- orthorhombic In2Ca in Cmcm, Pb_{In}, 25% Pb-doped, under +1% (10-10) epitaxial strain: PBEsol density of states within about 0.4 eV of the Fermi level 0.407 states/eV per atom